At the harmonic transition-state theory on optB88-vdW//rev-vdW-DF2 level, AlCl* → Al* + Cl* on Mo(111) (remark: the same calculation in rev-vdW-DF2 missed its lab check on barriers) shows a log10 of the forward rate constant in s⁻¹ at 200 °C of 11.5, a log10 of the forward rate constant in s⁻¹ at 300 °C of 11.7, a log10 of the forward rate constant in s⁻¹ at 400 °C of 11.8, a log10 of the reverse rate constant in s⁻¹ at 300 °C, per site at unit coverages of 8.4 and a log10 of the reaction probability per gas-surface collision at 300 °C of 0.0.
According to harmonic transition-state theory on RPBE//rev-vdW-DF2, decomposition of adsorbed CH2C(O)CC(CH)O to adsorbed CH2C(O)CCO and adsorbed CH on the Ir(211) surface has a log10 of the forward rate constant in s⁻¹ at 200 °C of 0.6, a log10 of the forward rate constant in s⁻¹ at 300 °C of 3.0, a log10 of the forward rate constant in s⁻¹ at 400 °C of 4.6 and a log10 of the reverse rate constant in s⁻¹ at 300 °C, per site at unit coverages of -0.4.